crystal & space group & case & theory & remark & result \\
\hline
silanol-terminated SiO₂ (α-cristobalite, (101) face) with 4.9 single ≡Si–OH sites per nm² & - & C atom (bonded to 2 H, C and Ga; one of 3 alike) of intact adsorbed GaEt3, coverage 0.61 per nm² & PBEsol ΔSCF on r2SCAN+rVV10 geometries & not checked against measurements & core-level C 1s binding-energy shift (relative to C bonded to 2 H, C and Ga in gaseous GaEt3) -0.68 eV \\
gaseous PH2(NHMe)⁺ & - & doublet, cation of: (methylamino)phosphine & ωB97X-D3(BJ) & - & energy of zero-point vibrations 1.982 eV \\
SiClF₃(a) → SiClF₂(a) + F(a) on the Si-terminated (112) face of the tetragonal polymorph of WSi₂ & - & - & RPBE//rev-vdW-DF2 & - & apparent activation barrier, referenced to the gas-phase reactant 1.02 eV \\
amorphous InGaZnO4 & - & Zn atom (neighbours O at 1.91, 1.97, 2.04 and 2.12 Å; nearest metal Ga at 3.00 Å; 7.98 Å from the defect) at an O vacancy holding one H (charge 0; as H on metal; the missing O was bonded to 3 In and 1 Zn; nearest metals In at 2.1 Å, Zn at 2.3 Å, In at 2.5 Å, In at 2.8 Å and Ga at 3.0 Å) & DFT (r2SCAN) & not checked against measurements; a learned potential made the glass; the isotropic part lacks core polarization; this form is never the stable one in HSE06 & contact hyperfine coupling to the Zn-67 nucleus 23.4 MHz; principal value of A(⁶⁷Zn) with the smallest magnitude 22.2 MHz; principal ⁶⁷Zn hyperfine coupling constant of intermediate magnitude 22.4 MHz; largest-magnitude principal value of the ⁶⁷Zn hyperfine tensor 25.6 MHz \\
cubic scandium oxide & - & arsenic-on-scandium substitution, on the 8a site with 6 O neighbours at a mean 2.12 Å, with the pure elements as reservoirs & r2SCAN with HSE06 band edges & not checked against measurements & formation energy (EF = Eg/2) 7.74 eV; ground-state defect charge for EF − EV = Eg/2 2 e \\
alpha-alumina & R3̄c, #167 & germanium–oxygen complex (Ge_{Al}–Oᵢ), charge -1 & DFT (r2SCAN) & such values missed their lab check & initial-state O 1s core-level binding-energy shift relative to the perfect crystal (single atom 1.1 Å from the defect center, lower value of the 2 inequivalent sites at that distance) -1.18 eV; O 1s BE(defective) − BE(pristine), initial state only, single atom, higher-valued of 2 kinds of site at 1.1 Å from the defect centre -1.06 eV; initial-state O 1s core-level binding-energy shift relative to the perfect crystal (single atom 2.4 Å from the defect center, lower value of the 2 inequivalent sites at that distance) 0.15 eV; O 1s BE(defective) − BE(pristine), initial state only, single atom, higher-valued of 2 kinds of site at 2.4 Å from the defect centre 0.45 eV; initial-state chemical shift of the oxygen 1s binding energy for one atom 2.6 Å from the centre of the defect, referenced to the perfect lattice 0.37 eV; initial-state chemical shift of the oxygen 1s binding energy for one atom 2.7 Å from the centre of the defect, referenced to the perfect lattice -0.91 eV \\
magnesium oxide & - & vacancy–vacancy complex (V_{Mg}–V_{Mg}), charge -2, spin 1, about D2h symmetry, nucleus: O with 4 Mg at 2.04 to 2.11 Å, with the most spin, mean of 2 alike & PBEsol on HSE06 geometries & - & isotropic ¹⁷O hyperfine constant A_iso -11.7 MHz; uniaxial hyperfine constant b of the oxygen-17 nucleus (A∥ = a + 2b) -43.2 MHz; nuclear quadrupole coupling constant of ¹⁷O -10.3 MHz; spin-up minus spin-down electron count in the atom's Voronoi cell 0.588 electrons \\
Nb₂AlC MAX phase & - & averaged over orientations, single crystal with fully diffuse surfaces & r2SCAN with spin–orbit coupling + a Boltzmann size-effect model & not checked against measurements; its bulk resistivity comes from a calculation that missed its lab check & electrical resistivity as a 5 nm thin film at 295 K 52.5 μΩ cm; electrical resistivity as a 10 nm thin film at 295 K 40.9 μΩ cm; electrical resistivity as a 20 nm thin film at 295 K 34.7 μΩ cm; electrical resistivity as a 50 nm thin film at 295 K 31.1 μΩ cm \\
isolated Te⁰–Lu⁰ atom pair & - & lowest electronic state found, head-on collision, by centre-of-mass energy & scalar-relativistic ωB97M-V & not checked against measurements & closest-approach distance at 1000 eV 0.737 angstrom; closest-approach distance at 3000 eV 0.543 angstrom \\
aqueous [VCl2(OH)(H2O)3] & - & octahedral, triplet & B3LYP-D4/C-PCM with 12 explicit outer waters & - & average vanadium–chlorine bond length 2.464 angstrom; average V–O(hydroxide) bond length 1.852 angstrom; mean bond length ⟨V–Ow⟩ 2.084 angstrom; number of hydrogen bonds donated to outer-sphere water molecules 6; count of accepted hydrogen bonds from outer-sphere water 5 \\
YCuAs2 & P4/nmm & r2SCAN structure & DFT (PBEsol) & - & ρ₀λ product along a (constant mean free path approximation) 13.7 ×10⁻¹⁶ Ω m²; ρ₀λ product along c (constant mean free path approximation) 204 ×10⁻¹⁶ Ω m²; ρλ product (constant mean free path, from the direction-averaged conductivity) 19.9 ×10⁻¹⁶ Ω m² \\
entrance-channel complex of the protolysis TiI₄(g) + (CH₃)₃CNH₂(g) → Ti((CH₃)₃CNH)I3(g) + HI(g) & - & singlet & ωB97X-D3(BJ) & - & Ti–I distance (bond broken in the reaction) 2.62 angstrom; Mayer bond order (MBO) of the Ti–I bond cleaved during the reaction 1.14; H–N distance (bond broken in the reaction) 1.02 angstrom; Mayer bond order (MBO) of the H–N bond cleaved during the reaction 0.93; separation of the titanium and nitrogen atoms between which the reaction forms a bond 2.19 angstrom; Ti–N Mayer BO (bond made in the reaction) 0.56 \\
aqueous cleavage of the Ge-O bond of GeH2(GeH3)-OH (a cluster model of germanium) by HF2⁻ & - & 3 further explicit waters, etchant at 1 mol/L, associative path & ωB97M-V/SMD//B3LYP-D4 & this method missed its lab check; the change with temperature is unreliable; rough, as its top isn't a saddle & ΔG‡ at 80 °C (maximum rise in G from the reactants or any prior minimum) 63.9 kJ mol⁻¹; log10 of the reaction rate per bond in 1/s from the Eyring equation at 80 °C with 1 M etchant 3.4 \\
CsCl-type RhAl(110) + 1 adsorbed F atom per cell & - & 100 Å² surface cell & LAK + Boltzmann transport & the same calculation in r2SCAN missed its lab check on pure metals; a wider cell would probably scatter more & diffuse scattering fraction 1 - p (0 for specular scattering) 0.169; dρ/d(1/t) per surface in the thick-film limit, averaged over transport directions 4.96 μΩ cm nm; Δρ·d per surface, thick-film limit, I ∥ [001] 4.06 μΩ cm nm; Δρ·d per surface, thick-film limit, I ∥ [11̄0] 6.07 μΩ cm nm; cross section for diffuse scattering per defect 7.0 Å²; defect contribution to resistivity times film thickness, relative to the clean surface and normalized to 1 defect/nm² 2.05 μΩ cm nm \\
perovskite BaTiO₃ with 1 Y and 1 Ta both substituting for Ti per 8 formula units & - & lowest arrangement found, stress-free, space group Cm, pseudocubic axes a ≤ b ≤ c & PBEsol on r2SCAN+rVV10 geometries & not checked against measurements & average BEC of Ba along a 2.76 e; mean barium dynamical effective charge along the b axis 2.76 e; average dynamical effective charge of barium in the c direction 2.84 e; average BEC of Ti along a 5.86 e; mean titanium dynamical effective charge along the b axis 5.86 e; average dynamical effective charge of titanium in the c direction 5.16 e \\
gas-phase DEA reaction ClO₂F + e⁻ → ClOF + O⁻ & - & - & B2GP-PLYP-D3(BJ)//ωB97X-D3(BJ) & not checked against measurements & thermochemical onset at 0 K 1.58 eV \\
the reaction Ti(NH)I4* → Ti(NH)I3* + I* on N/Ti-terminated TiN(100) & - & - & RPBE//rev-vdW-DF2 & this method puts whole depositions too far uphill & ΔE_rxn (species adsorbed separately) -1.09 eV \\
a free-standing (001) film of 6 cation layers cut from polar orthorhombic (Pca21) HfO2 & - & polar axis c, bare, faces named by its polarization as cut & one-shot HSE06 on r2SCAN+rVV10 orbitals and geometries & not checked against measurements & total energy of the corresponding bulk phase relative to the bulk m-phase (P21/c) 71.9 meV per cation \\
CH₂(a) → CH(a) + H(a) on the Rh(211) facet & - & - & RPBE//rev-vdW-DF2 & not checked against measurements & ΔE_rxn (species adsorbed separately) -0.29 eV \\
wz-AlN:B,Gd with 4.17% B and 4.17% Gd as percentages of all cation sites & - & stress-free, one quasi-random Al44B2Gd2N48 cell & DFT (PBEsol) & - & longitudinal bulk acoustic wave velocity along the c axis, open circuit 10.09 km s⁻¹ \\
nickel monosilicide & Pnma, #62 & MnP-type structure, axes b < a < c, in biaxial tension in (001), equal strains in the plane, free along its normal & DFT (r2SCAN) & - & normal stress σ along the in-plane [100] direction at the highest point of the stress-strain curve (σ > 0 in tension) 20.2 GPa; in-plane normal stress perpendicular to [100] at maximum stress (tension positive) 12.2 GPa; shortest Ni–Ni bond length at peak stress among bonds present in the unstrained crystal 2.49 angstrom; longest Ni–Ni bond length at peak stress (bonds as defined in the unstrained crystal) 2.94 angstrom; shortest Si–Si bond length at peak stress among bonds present in the unstrained crystal 2.93 angstrom; longest Si–Si bond length at peak stress (bonds as defined in the unstrained crystal) 2.93 angstrom \\
dimer-reconstructed Si(100)-(2×1) surface with each dimer atom capped by one H & - & etch step (*Si)2(*SiH)SiH + MeOH(g) → (*Si)2(*SiH)Si(OCH3) + H2(g) (MeOH replacing H), 1.18 nm² cell & r2SCAN+rVV10 & not checked against measurements & binding energy of the reactant on the surface before reaction (negative if bound) -0.29 eV; energy of reaction between the separated reactants and the separated products -0.76 eV; final-state energy before desorption, relative to the separated reactants -0.81 eV; energy change on desorption of the gaseous product 0.05 eV \\
a-In–Ga–Zn–O with cation ratio In:Ga:Zn = 3:1:2 & - & O atom (bonded to 2 In and 1 Zn at 1.95 to 2.08 Å), defect-free, quenched sample 7 & HSE06 on r2SCAN geometries & such values missed their lab check; a learned potential made the glass & ¹⁷O C_Q 3.49 MHz \\
a parallel bilayer of MoSe2 midway between AbA BcB and AbA CaC stacking & - & under a vertical pressure of 2 GPa, sites lettered from the bottom, anions in capitals & DFT (LDA) & not checked against measurements & GSFE (enthalpy) w.r.t. AbA BcB stacking 35.85 meV per unit cell; interlayer distance between facing atomic planes 2.975 angstrom \\